Calculated properties

Calculations on the (11-20) surface of ZrInSeS (R3m) (3.6 Å film) with r2SCAN yield a density of states within about 0.2 eV of the Fermi level of 0.483 states/eV per atom.

With PBEsol, we obtain for the (311) VMo surface (Fd-3m, no. 227) (11.0 Å film) a density of states within about 0.2 eV of the Fermi level of 0.946 states/eV per atom.

With HSE06, we obtain for the (110) Hf5Pd3 surface (P4/mmm, no. 123) (9.1 Å film) a density of states within about 0.2 eV of the Fermi level of 0.540 states/eV per atom.

With HISS, we obtain for the (100) PtPdZn4 surface (C2/m, no. 12) (8.1 Å film) a density of states within about 0.2 eV of the Fermi level of 0.256 states/eV per atom.

Calculations on the (100) LaFeSi3 surface (I4mm, no. 107) (6.2 Å film) with PBEsol yield a density of states within about 0.2 eV of the Fermi level of 0.748 states/eV per atom.

With r2SCAN, we obtain for the (100) CaIn2Ir4Ge4 surface (I-42m, no. 121) (10.3 Å film) a density of states within about 0.2 eV of the Fermi level of 0.424 states/eV per atom.

Calculations on the (101) Ta2Al surface (I4/mcm, no. 140) (13.9 Å film) with WC yield a density of states within about 0.2 eV of the Fermi level of 0.794 states/eV per atom.

Calculations on the (110) PtAg5 surface (P4/mmm, no. 123) (6.0 Å film) with r²SCAN+SOC (remark: doubtful) yield a density of states within about 0.2 eV of the Fermi level of 0.426 states/eV per atom.

Calculations on the (001) La3Ag3In surface (P-1, no. 2) (14.6 Å film) with PBEsol yield a density of states within about 0.2 eV of the Fermi level of 1.000 states/eV per atom.

Calculations on the (110) surface of FeCo2 (C2/m) (13.6 Å film) with PBEsol yield a density of states within about 0.2 eV of the Fermi level of 1.021 states/eV per atom, a spin polarisation near the Fermi level of -65.26 % and a largest spin moment on one atom of 2.902 μB.

With PBEsol, we obtain for a film, in (100) orientation, of Au3Sn4 (about 8 Å thick (on the ordered crystal's own axes), with Bi for the outermost Sn) a density of states within about 0.2 eV of the Fermi level of 0.479 states/eV per atom.

Calculations on Y2PdAs2 (P6_3mc, no. 186) with r2SCAN yield a density of states within about 0.2 eV of the Fermi level of 0.154 states/eV per atom.

With r²SCAN+D3(BJ), we obtain for a 2D sheet of VSnS2Se2 (Pm, no. 6) (2 layers) a density of states within about 0.2 eV of the Fermi level of 0.345 states/eV per atom and a largest spin moment on one atom of 1.320 μB.

With HISS, we obtain for the (11-20) NiAuIn2 surface (P-3m1, no. 164) (8.3 Å film) a density of states within about 0.2 eV of the Fermi level of 0.299 states/eV per atom.

Calculations on the (110) Zr2RuPd surface (P4/mmm, no. 123) (4.6 Å film) with PBEsol yield a density of states within about 0.2 eV of the Fermi level of 0.700 states/eV per atom.

Calculations on the (100) Pt2Cu surface (Cmcm, no. 63) (3.8 Å film) with PBEsol yield a density of states within about 0.2 eV of the Fermi level of 1.406 states/eV per atom.

Calculations on the (110) Ti5NbCo4 surface (P4/mmm, no. 123) (6.3 Å film) with BEEF-vdW yield a density of states within about 0.2 eV of the Fermi level of 0.960 states/eV per atom, a spin polarisation near the Fermi level of 12.36 % and a largest spin moment on one atom of 0.588 μB.

With HSE06, we obtain for Sc3CoCu2 (Cmmm, no. 65) a density of states within about 0.2 eV of the Fermi level of 0.574 states/eV per atom and a largest spin moment on one atom of 1.519 μB.

With LDA+SOC, we obtain for BaAg2VS4 (I222, no. 23) a density of states within about 0.2 eV of the Fermi level of 0.464 states/eV per atom, a largest spin moment on one atom of 0.917 μB and a largest orbital moment on one atom, in size of 0.020 μB.

Calculations on the (10-10) LaRh2 surface (P6_3/mmc, no. 194) (9.3 Å film) with PBEsol yield a density of states within about 0.2 eV of the Fermi level of 0.933 states/eV per atom.

With r²SCAN+SOC, we obtain for the (101) Hf4NbZn5 surface (P4/mmm, no. 123) (13.0 Å film) a density of states within about 0.2 eV of the Fermi level of 0.697 states/eV per atom.

With optB86b-vdW+SOC, we obtain for MnAlSi (P4/nmm, no. 129) a density of states within about 0.2 eV of the Fermi level of 0.549 states/eV per atom, a largest spin moment on one atom of 1.571 μB and a largest orbital moment on one atom, in size of 0.018 μB.

Calculations on the (001) CaIn3Bi2 surface (C2/c, no. 15) (17.9 Å film) with r2SCAN (remark: doubtful: the cells may differ in a second way, such as a distortion that only some of them made, so their differences needn't come from the stated change) yield a density of states within about 0.2 eV of the Fermi level of 0.419 states/eV per atom.

With vdW-DF-cx, we obtain for the (010) Ti6O surface (Cmmm, no. 65) (8.1 Å film) a density of states within about 0.2 eV of the Fermi level of 1.397 states/eV per atom.

With r2SCAN, we obtain for the (110) LaCoPdP2 surface (P4/nmm, no. 129) (8.2 Å film) a density of states within about 0.2 eV of the Fermi level of 0.598 states/eV per atom.

Calculations on a sheet of Mo2SeTe3 (Pm) (3 layers) with r²SCAN+rVV10+SOC yield a density of states within about 0.2 eV of the Fermi level of 0.232 states/eV per atom.

With r2SCAN, we obtain for the (010) Y6AsSe5 surface (C2/m, no. 12) (12.1 Å film) a density of states within about 0.2 eV of the Fermi level of 0.452 states/eV per atom.

Calculations on the (10-10) Zr6RuIn surface (R-3, no. 148) (9.3 Å film) with HSE06 yield a density of states within about 0.2 eV of the Fermi level of 0.724 states/eV per atom.

With r²SCAN+rVV10, we obtain for MoRu2Ni2 (I4mm, no. 107) a density of states within about 0.2 eV of the Fermi level of 1.127 states/eV per atom.

With LDA, we obtain for the (100) CoAlGe surface (P4/nmm, no. 129) (11.7 Å film) a density of states within about 0.2 eV of the Fermi level of 0.562 states/eV per atom, a spin polarisation near the Fermi level of 2.69 % and a largest spin moment on one atom of 0.139 μB.

With vdW-DF3-opt2, we obtain for the (110) Pt8Ge surface (I4/mmm, no. 139) (11.7 Å film) a density of states within about 0.2 eV of the Fermi level of 1.153 states/eV per atom.

With r2SCAN, we obtain for the (110) TiVC surface (I-42d, no. 122) (7.3 Å film) (remark: doubtful: the cells may be in different spin or electronic states, so their differences needn't come from the stated change) a density of states within about 0.2 eV of the Fermi level of 0.649 states/eV per atom.